Calculated properties

trigonal CdBa₂S₃ [P3̄m1, trigonal] by SevenNet-0 (machine-learned potential) => elastic modulus C11 51.26 GPa, elastic modulus C12 57.57 GPa, elastic modulus C13 33.82 GPa, elastic modulus C33 65.46 GPa, elastic modulus C44 15.02 GPa
rhombohedral V₂Ti₂C₃ [R3m, rhombohedral], +1% isotropic strain within the (0001) plane by DFT-PBEsol => N(E) within ~0.2 eV of E_F 0.507 states/eV per atom, ΔE vs. the undeformed cell 2.703 meV/atom, mean in-plane stress σ_∥ (positive = tensile) 4.375 GPa